[r²SCAN+U] MnP4O11 in P21/c: bulk modulus B = 37 GPa
[r²SCAN+rVV10] Sr4Bi2O in I4/mmm, No. 139: bulk modulus B = 43 GPa
[DFT (r2SCAN)] Ti2SnO6 in P-31m, No. 162, no spin: bulk modulus B = 209 GPa
[r²SCAN+U] MnSnF4 in P-1: bulk modulus B = 25 GPa
[DFT (r2SCAN)] NbNi in R-3m, No. 166: bulk modulus B = 209 GPa
[DFT (r2SCAN)] HfTi2N2 in R-3m, No. 166: bulk modulus B = 219 GPa
[DFT (r2SCAN)] Hg3ZnS4 in P-43m: bulk modulus B = 63 GPa
[DFT (r2SCAN)] Fe7Ni3 in P4/mmm, No. 123: bulk modulus B = 183 GPa
[r²SCAN+rVV10] ordered Cd0.8Zn0.2Te in R3m, No. 160: bulk modulus B = 44 GPa
[DFT (r2SCAN)] LaHfCo6B4 in Pmmm, No. 47: bulk modulus B = 217 GPa
[DFT (r2SCAN)] Y2IrGe2 in C2/m: bulk modulus B = 106 GPa
[DFT (r2SCAN)] PdIn2 in Fm-3m, No. 225: bulk modulus B = 90 GPa